DFT results

1. trigonal V₂BaF₆ (P3̄1m, no. 162): M06-SX (remark: not the ground state) net magnetic moment μ 0.7 μB per atom